DFT results

| Formula | Symmetry | Case | Functional | Remark | Substitution energy [eV] |
|---|---|---|---|---|---|
| Ti₅TaAl₆ | No. 65 | zirconium atom occupying a titanium lattice site (next to 8 Al, 1 Ta and 3 Ti), 1 of 15 replaced | MACE-MPA-0 (machine-learned potential) | - | 0.14 |
| ZrNi₂Ge₃ | No. 139 | tin atom occupying a germanium lattice site (7-fold site), 1 of 12 replaced | PBEsol | - | 0.58 |
| KO₂Cl | No. 63 | selenium atom occupying a chlorine lattice site, 1 of 8 replaced | HSE06 | - | -1.76 |
| BaLa₂ZnS₅ | No. 140 | strontium atom occupying a lanthanum lattice site, 1 of 8 replaced | PBEsol | - | 1.94 |
| Heusler MnCo₂Si | - | germanium atom occupying a manganese lattice site, 1 of 8 replaced | AM05 | doubtful: it includes the strain energy of another functional's geometry | 0.44 |
| Pd₇Au | No. 225 | cobalt atom occupying a palladium lattice site (next to 2 Au and 10 Pd), 1 of 28 replaced | PET-OMat-S (machine-learned potential) | - | 0.12 |
| CaCu₂O₃ | No. 59 | palladium atom occupying a copper lattice site, 1 of 16 replaced | SevenNet-l3i5 (machine-learned potential) | - | 0.52 |
| SC16 gallium arsenide | - | chlorine atom occupying an arsenic lattice site, 1 of 16 replaced | HSE06 | doubtful: it includes the strain energy of another functional's geometry | 0.64 |
| La₃NbO₇ | No. 63 | iridium atom occupying a niobium lattice site, 1 of 4 replaced | MACE-MPA-0+D3(BJ) (machine-learned potential) | - | 6.95 |
| Li₂HgBr₄ | No. 111 | indium atom occupying a mercury lattice site, 1 of 4 replaced | r²SCAN | - | -0.34 |
| Mg3Zn5S8 | P3m1 | N substituting for S (site 5 of 8), 1 in 24 | MACE-MPA-0+D3(BJ) (machine-learned potential) | - | 2.43 |
| YCuSi | No. 194 | zinc atom occupying a silicon lattice site, 1 of 8 replaced | r²SCAN | - | 1.44 |
| Fe7Al | I4/mmm | Si substituting for Al, 1 in 4 | PET-OMat-S (machine-learned potential) | - | -0.42 |
| niobium | No. 229 | substitutional zinc, 1 of 32 replaced | r2SCAN+SOC | - | 0.03 |
| TlSe-type thallium monosulfide | - | cadmium atom occupying a thallium lattice site (4-fold site), 1 of 16 replaced | AM05 | doubtful: it includes the strain energy of another functional's geometry | -0.20 |
| delafossite copper aluminum oxide | No. 166 | indium atom occupying a copper lattice site, 1 of 7 replaced | AM05 | doubtful: it includes the strain energy of another functional's geometry | 0.70 |
| CaTi₂O₄ | No. 63 | tin atom occupying a titanium lattice site, 1 of 12 replaced | PET-MAD-S 1.6 (machine-learned potential) | - | 5.49 |
| orthorhombic SrCuO₂ | - | aluminum atom occupying a copper lattice site, 1 of 8 replaced | PBEsol | - | -3.74 |
| silver aluminum sulfide | No. 33 | chlorine atom occupying a sulfur lattice site (site 2 of 2), 1 of 16 replaced | SevenNet-0 (machine-learned potential) | - | -0.31 |
| Zr₃NbCu₂ | No. 123 | tungsten atom occupying a niobium lattice site, 1 of 4 replaced | PBEsol | - | 0.00 |
| sodium bismuthide | No. 165 | germanium atom occupying a bismuth lattice site, 1 of 6 replaced | AM05 | doubtful: it includes the strain energy of another functional's geometry | 1.82 |
| BaVO₃Cl | No. 62 | selenium atom occupying a chlorine lattice site, 1 of 8 replaced | r2SCAN+rVV10 | doubtful: it includes the strain energy of another functional's geometry | 3.59 |
| Ta₅WCN₅ | No. 6 | sulfur atom occupying a nitrogen lattice site (site 1 of 5), 1 of 10 replaced | PET-MAD-S 1.6 (machine-learned potential) | - | 2.56 |
| NiCo₂Ge₂ | No. 51 | indium atom occupying a germanium lattice site (9-fold site), 1 of 12 replaced | LDA | doubtful: it includes the strain energy of another functional's geometry | 1.02 |
| RhPd₃As₈ | No. 148 | indium atom occupying a palladium lattice site, 1 of 6 replaced | PBEsol | - | 1.59 |
| Na₃TeH | No. 194 | phosphorus atom occupying a tellurium lattice site, 1 of 6 replaced | PET-OMat-S (machine-learned potential) | - | 2.40 |
| rock-salt ScN | Fm-3m | Lu substituting for Sc, 1 in 16 | HSE06 | - | 0.67 |
| calcium orthostannate | No. 55 | vanadium atom occupying a tin lattice site, 1 of 4 replaced | PBEsol | - | -1.62 |
| ordered AgCd₀.₅Zn₁.₅GaS₄ | No. 1 | tellurium atom occupying a sulfur lattice site (site 2 of 8), 1 of 16 replaced | r2SCAN+D3(BJ)-ATM | - | 1.15 |
| Y₃Pd₄Ga₄ | No. 12 | cadmium atom occupying a gallium lattice site, 1 of 12 replaced | HSE06 | doubtful: it includes the strain energy of another functional's geometry | 0.88 |
| NbSi₄C₅ | No. 119 | boron atom occupying a carbon lattice site (site 2 of 3), 1 of 25 replaced | r2SCAN+SOC | doubtful: it includes the strain energy of another functional's geometry | 1.37 |
| α′-Ag3In | Pm-3m | Bi substituting for In, 1 in 8 | LDA | doubtful: it includes the strain energy of another functional's geometry | 0.87 |